DFT results

We ran hybrid DFT (HSE06) on chalcopyrite CdSiAs2 in I-42d and found that its theoretical minimum direct energy gap is 1.478 eV. In experiments on it, the band gap is 1.55 eV (chalcopyrite, at Γ).